Simulation summary

[LAK on r2SCAN geometries] Ga₂O₃ in the amorphous phase, O atom (bonded to 3 Ga; 3.84 Å from the defect) at interstitial H (charge -1; as a hydroxyl; nearest metals Ga at 2.2 Å, Ga at 2.7 Å, Ga at 3.0 Å, Ga at 3.2 Å and Ga at 3.3 Å) (remark: such values missed their lab check; a learned potential made the glass; metals trap two of the electrons, and in HSE06 such forms are almost never as stable as charge +1; includes a lasting rearrangement of the glass): ¹⁷O QCC (C_Q) = 6.10 MHz
[LAK on r2SCAN geometries] amorphous Ga-Zn oxide (Ga:Zn = 1:2), O atom (bonded to 4 Zn; 3.39 Å from the defect) at an O vacancy (charge 0; the missing O was bonded to 1 Ga and 2 Zn; nearest metals Ga at 1.5 Å, Zn at 1.6 Å, Zn at 2.0 Å, Ga at 3.1 Å and Zn at 3.6 Å) (remark: such values missed their lab check; a learned potential made the glass): ¹⁷O QCC (C_Q) = 2.10 MHz
[DFT (r2SCAN)] low-density amorphous structure of InGaZnO₄ at 5.24 grams per cubic centimetre, O atom (bonded to 3 In; 3.95 Å from the defect) at an O vacancy holding one H (charge -1; as H on metal; the missing O was bonded to 2 In and 1 Ga; nearest metals In at 1.6 Å, In at 2.0 Å, In at 2.9 Å, In at 3.5 Å and Ga at 3.5 Å) (remark: such values missed their lab check; a learned potential made the glass; metals trap two of the electrons, and in HSE06 such forms are almost never as stable as charge +1): ¹⁷O QCC (C_Q) = 3.62 MHz, ηQ = 0.26
[HSE06 on r2SCAN geometries] amorphous indium gallium zinc oxide with an atomic ratio of In:Ga:Zn = 2:2:1, O atom (bonded to 2 In and 1 Zn at 1.95 to 2.15 Å), no defects, quench #7 (remark: such values missed their lab check; a learned potential made the glass): ¹⁷O QCC (C_Q) = 6.53 MHz